First-principles data

Formula	Space group	Case	Method	Theoretical E$_{gap}$ [eV]
beryllium cadmium selenide (BeCd$_4$Se$_5$)	No. 82	in the BeHg$_4$Se$_5$ lattice	HISS	2.27